Q: What does GGA-PBEsol give for orthorhombic Ba$_{6}$HfO$_{14}$Zr$_{3}$ (Amm2)?
A: The effective mass of electrons is 0.52 m_0.

Q: What does HSE06+D3 give for monoclinic C$_{6}$H$_{5}$AsO$_{3}$ (P2$_{1}$/m) (pressure: 1 GPa) (remark: doubtful: two programs disagree under rVV10)?
A: The effective mass of electrons is 1.79 m_0.

Q: What does rSCAN give for rhombohedral Bi$_{2}$SSb$_{2}$Te$_{5}$ (R3m)?
A: The effective mass of electrons is 0.27 m_0.

Q: What does GGA-PBEsol give for trigonal F$_{6}$PtRb$_{2}$ (P$\bar{3}$m1) (remark: doubtful)?
A: The effective mass of electrons is 3.37 m_0.

Task: estimate the DFT-LDA result for CsCdN3O6 (R3) (remark: doubtful).
Answer: effective mass of electrons 7.39 m_0

Q: What does GGA-PBEsol give for tetragonal O$_{6}$ScSr$_{2}$Ta (P4/mmm) (at the lattice parameters of Ba$_{2}$ScTaO$_{6}$) (remark: doubtful)?
A: The effective mass of electrons is 0.44 m_0.

Task: estimate the DFT-LDA result for trigonal BiBrPo (P3m1) (uniaxially strained by +1% along [11$\bar{2}$0]).
Answer: effective mass of electrons 0.11 m_0

Q: What does GAM give for triclinic BiSe$_{2}$ (P$\bar{1}$) (remark: doubtful)?
A: The effective mass of electrons is 0.16 m_0.

Q: What does DFT-LDA give for delafossite AgInO$_{2}$ (ε$_{biax}$ = -3% in the (11$\bar{2}$0) plane)?
A: The effective mass of electrons is 0.33 m_0.

Q: What does SG4 give for monoclinic C$_{8}$H$_{20}$Cl$_{4}$Se$_{2}$Sn (P2$_{1}$/c) (pressure: 1 GPa)?
A: The effective mass of electrons is 1.77 m_0.

Task: estimate the EV93 result for trigonal As$_{2}$Ca$_{2}$Sr (P$\bar{3}$m1).
Answer: effective mass of electrons 0.73 m_0

Task: estimate the rev-vdW-DF2 result for triclinic C$_{24}$H$_{20}$ClNO$_{2}$Se$_{2}$ (P$\bar{1}$) (remark: doubtful).
Answer: effective mass of electrons 6.65 m_0

Q: What does r²SCAN-L give for hexagonal Li$_{2}$NbSe$_{4}$V (P$\bar{6}$m2) (remark: doubtful: the gap is so narrow that the bands may be inverted)?
A: The effective mass of electrons is 1.09 m_0.

Task: estimate the GFN1-xTB (tight binding) result for hexagonal Mo$_{3}$Se$_{8}$W (P$\bar{6}$m2) (ε$_{biax}$ = -2% in the (0001) plane) (remark: doubtful: it relaxed to a cell whose proportions differ from the given one's by over 8%).
Answer: effective mass of electrons 0.89 m_0

Q: What does rVV10 give for monoclinic InSe (C2/m) (ε$_{biax}$ = -1.5% in the (100) plane) (remark: doubtful: it relaxed to a cell whose proportions differ from the given one's by over 8%)?
A: The effective mass of electrons is 0.21 m_0.
In experiments on unstrained InSe (phase not stated), the electron mass is 0.143 m_e.

Task: estimate the GGA-PBEsol result for monoclinic BaO$_{6}$Sr$_{5}$ (C2/m) (remark: doubtful).
Answer: effective mass of electrons 0.50 m_0

Q: What does PBEsol+D3(BJ) give for CClF3 (Cmc21) (at 3 GPa)?
A: The effective mass of electrons is 2.13 m_0.

Task: estimate the GGA-PBEsol result for CaCu2Se2 (P-3m1).
Answer: effective mass of electrons 0.10 m_0

Task: estimate the GGA-PBEsol result for tetragonal AlBNa$_{2}$O$_{4}$ (I$\bar{4}$).
Answer: effective mass of electrons 0.46 m_0

Task: estimate the r²SCAN+rVV10 result for monoclinic CHgN$_{2}$ (P2$_{1}$/c).
Answer: effective mass of electrons 1.51 m_0

Q: What does GGA-PBEsol give for monoclinic Ca$_{3}$MgMo$_{4}$O$_{16}$ (C2) (+1.5% shear, axes [001] and [010]) (remark: doubtful)?
A: The effective mass of electrons is 8.18 m_0.

Task: estimate the r²SCAN+D3(BJ) result for triclinic C$_{26}$H$_{8}$Br$_{2}$F$_{14}$N$_{2}$O$_{4}$ (P$\bar{1}$) (remark: doubtful: two programs disagree under rVV10).
Answer: effective mass of electrons 3.77 m_0

Task: estimate the rVV10 result for CH3Cl (P21/c) (at 2 GPa).
Answer: effective mass of electrons 1.38 m_0

Task: estimate the r²SCAN result for rhombohedral AsCsI$_{6}$Li$_{2}$ (R$\bar{3}$) (remark: doubtful).
Answer: effective mass of electrons 1.48 m_0

Q: What does HSE give for hexagonal ClHOSr (P6$_{3}$mc) (ε$_{biax}$ = +0.75% in the (11$\bar{2}$0) plane)?
A: The effective mass of electrons is 0.41 m_0.

Q: What does DFT-LDA give for InAlS2 (I-42d) (remark: doubtful: it relaxed to a cell whose proportions differ from the given one's by over 8%)?
A: The effective mass of electrons is 0.32 m_0.

Q: What does r²SCAN+D3(BJ) give for orthorhombic AgC$_{4}$N$_{3}$ (Ima2) (ε$_{biax}$ = +0.8% in the (010) plane) (remark: doubtful)?
A: The effective mass of electrons is 3.51 m_0.

Task: estimate the rev-vdW-DF2 result for trigonal AlGa$_{3}$S$_{2}$Se$_{2}$ (P3m1).
Answer: effective mass of electrons 0.51 m_0

Task: estimate the rev-vdW-DF2 result for orthorhombic BrI (Cmcm) (ε$_{biax}$ = -3% in the (001) plane) (remark: doubtful: it relaxed to a cell whose proportions differ from the given one's by over 8%).
Answer: effective mass of electrons 0.94 m_0

Task: estimate the rVV10 result for tetragonal Br$_{4}$Ge (I$\bar{4}$2m) (pressure: 6 GPa).
Answer: effective mass of electrons 0.58 m_0

Task: estimate the BEEF-vdW result for TiZrSnS6 (R3).
Answer: effective mass of electrons 0.83 m_0

Q: What does r²SCAN+rVV10 give for Bi2In2Se3Te3 (R3m)?
A: The effective mass of electrons is 0.26 m_0.